First-principles data

Task: estimate the DFT-r2SCAN result for fluorine incorporated in place of oxygen in an amorphous oxide of In, Ga and Zn in the atomic ratio 3:1:2 (O site, original bond lengths 1.95 Å (Ga) and 2.08, 2.19, 2.27 Å (In), Fermi energy at the CBM, relative to ½F2 and ½O2) (remark: a learned potential made the glass; not checked against measurements; one site in one model; in a larger cell the conduction band may take its electrons).
Answer: defect formation energy, q = -1 0.07 eV

Q: What does rev-vdW-DF2 give for CH3CH2CHCH2 adsorbed on the Rh(111) surface (remark: this method missed its lab check)?
A: The adsorption energy, with more negative values meaning stronger binding is -1.36 eV and the ΔE_form (ref. CH4(g) and H2(g)) is 2.11 eV.

Q: What does r2SCAN ΔSCF on r2SCAN+rVV10 geometries give for an F atom (in FXe; bonded to Xe) of reacted XeF2 (split into FXe (on O) and F (on Si)) on amorphous SiO2 with 4.1 OH per nm² (coverage 0.69 per nm²) (remark: not checked against measurements; one small patch, and a learned potential made the glass; the surface is metastable, as it has a lower form; other products may be lower; less sure, as electrons probably drifted into a level that the hole pulls down)?
A: The F 1s core-level shift (CLS) from the line of F bound to Xe in gas-phase XeF2 is -1.33 eV and the screening term in ΔE_B(F 1s) relative to Xe-bound F in XeF2(g) is -1.18 eV.

Q: What does PBE0-D3(BJ)//ωB97X-D3(BJ) give for gaseous Re(OH)2 (name: dihydroxorhenium) (remark: not checked against measurements; includes a large, rough spin-orbit shift; a ground state's spin is unsure)?
A: The ionisation energy (vertical) is 8.10 eV and the electron affinity (adiabatic) is 0.86 eV.

Q: What does HSE06-D3(BJ)//r2SCAN+rVV10 give for HfCl4 adsorbed on a full inhibitor layer of iodoethane (bound by EtI → C2H5* + I*; 1.7 per nm²) on amorphous HfO2 surface with an OH density of 6.7 nm⁻² (1.19 nm² of surface per supercell) (remark: not checked against measurements; includes a rearrangement of the surface; one patch of a glass that a learned potential made)?
A: The E_ads of the molecule (negative = bound) is -1.91 eV.

Task: estimate the ωB97X-D3(BJ) result for gaseous CrO2I2 (name: diiododioxochromium).
Answer: Cr Hirshfeld charge 0.57 e, net charge on each O atom from Hirshfeld population analysis -0.24 e and net charge on each I atom from Hirshfeld population analysis -0.04 e

Q: What does binary-encounter-Bethe (BEB) theory on Hartree-Fock orbitals with an ωB97M-V threshold give for gaseous BF3(OMe2) (name: (dimethyl ether)trifluoroboron) (remark: not checked against measurements)?
A: The total electron-impact ionization cross section at 15 eV is 0.178 Å², the total electron-impact ionization cross section at 20 eV is 1.37 Å², the total electron-impact ionization cross section at 30 eV is 4.76 Å², the total electron-impact ionization cross section at 50 eV is 8.51 Å², the total electron-impact ionization cross section at 70 eV is 10.0 Å² and the total electron-impact ionization cross section at 100 eV is 10.6 Å².

Task: estimate the PBEsol on HSE06 geometries result for a nitrogen-on-oxygen substitution in cubic yttrium(III) oxide (charge 0, spin 1/2, about C1 symmetry, nucleus: Y with 5 O at 2.26 to 2.32 Å and 1 N at 2.29 Å, 2.29 Å from the atom with the most spin) (remark: the isotropic part lacks core polarization).
Answer: isotropic HFCC of ⁸⁹Y 7.46 MHz and ⁸⁹Y uniaxial hyperfine constant (A∥ − a_iso)/2 -0.09 MHz

Task: estimate the r2SCAN+rVV10//rev-vdW-DF2 result for CCHCHCHC(C)O* + O* → CCHCHCC(C)O* + OH* on Ir(211) (remark: not checked against measurements).
Answer: energy change of the surface reaction, each species adsorbed on its own 0.08 eV

Q: What does DFT-r2SCAN give for copper in place of an nickel atom in amorphous Ni60Nb40 (arithmetic mean over sites) (remark: not checked against measurements; a learned potential made the glass; only 2 sites gave a value)?
A: The energy of substitution with Cu and Ni chemical potentials taken from the bulk elements is 0.55 eV.

Task: estimate the transition-state theory on ωB97M-V//PBE0-D3(BJ) result for the gas-phase reaction Ti(tBu)(NMe2)3 → TiH(NMe2)3 + Me2C=CH2 (remark: not checked against measurements).
Answer: log10 of the high-pressure-limit rate constant in s⁻¹ at 200 °C -4.2, log10 of the high-pressure-limit rate constant in s⁻¹ at 300 °C -1.1 and log10 of the high-pressure-limit rate constant in s⁻¹ at 400 °C 1.0

Q: What does ωB97X-D3(BJ) give for the vapor-phase ligand metathesis of MoCl4 with Zn(C2H5)2 giving Mo(C2H5)Cl3 and Zn(C2H5)Cl?
A: The newly formed Mo–C bond distance in product 1 is 2.06 Å, the Mo-C Mayer BO (bond formed, product 1) is 1.10, the q_Mo (Hirshfeld, product 1) is 0.61 e, the r(Zn–Cl) for the bond formed in the second product is 2.11 Å, the MBO of the newly formed Zn–Cl bond in product 2 is 1.02 and the Hirshfeld charge of the zinc atom in the second product is 0.50 e.

Task: estimate the HISS result for Li on Zn's site in InGaZnO4 (P2/m) (with its cations ordered, net spin 2 μB at charge +1 and 1 μB at charge 0) (remark: such values missed their lab check).
Answer: ħΩ (charge +1, +1/0 configuration coordinate) 31 meV, Franck–Condon energy E_FC in final charge state 0, from the ground-state geometry of initial charge state +1 1.42 eV, S_HR in charge state 0, from the geometry of charge state +1 38, ħΩ (charge 0, +1/0 configuration coordinate) 34 meV and emission linewidth at 0 K for electron capture by the +1 charge state 0.56 eV

Task: estimate the CCSD(T)//ωB97X-D3(BJ) result for the gas-phase dissociative ionization e⁻ + AlMe3(AsH3) → AlMe3⁺ + AsH3 + 2 e⁻ (remark: not checked against measurements).
Answer: thermochemical threshold at 0 K 9.28 eV

Task: estimate the r2SCAN-D4//ωB97X-D3(BJ) result for the gas-phase dissociative electron attachment e⁻ + GaMe(OH)2 → GaMe(OH) + OH⁻ (remark: not checked against measurements).
Answer: thermochemical threshold at 0 K 2.70 eV

Q: What does r2SCAN+rVV10 give for pseudomorphic Ir/Re(0001) (remark: this method missed its lab check on wetting)?
A: The film growth energy per atom for ML 1 with unstrained bulk metal as the reference (negative sign = wetting) is -0.60 eV, the layer-resolved formation energy per atom, ML 2, relative to unstrained bulk metal is 0.27 eV, the layer-resolved formation energy per atom, ML 3, relative to unstrained bulk metal is -0.02 eV, the change in surface energy on adding the first monolayer, relative to the bulk metal is -1.47 J/m2, the energy released per atom on forming the first monolayer from free gas-phase atoms (positive if exothermic) is 8.18 eV and the energy per film atom to move the first monolayer from on top of the substrate to just below its top layer is 0.39 eV.